DFT-HSE06 run on Cd8Sr12GeP15 in Cm, #8 finished: calculated gap between the highest occupied and lowest unoccupied levels = 0.000 eV
DFT-HSE06 run on AlAuNb (11-20) in P63/mmc, #194, 8.8 Å film finished: WF = 4.71 eV
DFT-PBEsol run on Bi2Sb4O8BrCl in I4/mmm finished: harmonic average of the effective mass of holes over crystal directions = 0.713 m_e, arithmetic mean of the Voigt and Reuss shear moduli = 39.32 GPa, E_VRH = 100.8 GPa, elastic modulus C11 = 211.9 GPa, elastic modulus C12 = 45.07 GPa, elastic modulus C13 = 36.62 GPa
optB88-vdW run on Y4As3Sb in Cmmm, #65, neutral vacancy on the As sublattice (site 1 of 2), 32-atom cell finished: N(E) within ~0.4 eV of E_F = 0.198 states/eV per atom
r2SCAN+D4 run on Cd3Mg2S5 (100) in Imm2, #44, 8.1 Å film finished: VBM depth below vacuum = 6.48 eV
DFT-HSE06 run on Cu3Pd3Cr (0001) in P63/m, #176, 11.0 Å film (remark: not the ground state; doubtful: the cells may be in different spin or electronic states, so their differences needn't come from the stated change) finished: N(E) within ~0.2 eV of E_F = 0.255 states/eV per atom, electron spin polarization in an energy window around E_F = 34.53 %, maximum site-projected spin moment = 3.741 μ_B
rSCAN run on In3S4 in Fd-3m, #227 (remark: doubtful: it includes the strain energy of another functional's geometry) finished: ΔE_f = -0.67 eV atom⁻¹
r2SCAN+D3(BJ) run on Ag3Pd (10-10) in P63/mmc, #194, 9.8 Å film finished: WF = 4.49 eV
r2SCAN-L run on Ti3B4 in C2/m finished: N(E) within ~0.4 eV of E_F = 0.392 states/eV per atom
DFT-PBEsol run on GaAg2S3 in Cc, #9 finished: ΔE_f = -0.31 eV atom⁻¹
BEEF-vdW run on V2HfP (110) in Cmcm, #63, 12.6 Å film finished: WF = 4.03 eV
DFT-PBEsol run on ZnVSrF6 in P312, #149, neutral vacancy on the F sublattice, 27-atom cell finished: net spin magnetic moment per cell = 8 μ_B, maximum site-projected spin moment = 2.072 μ_B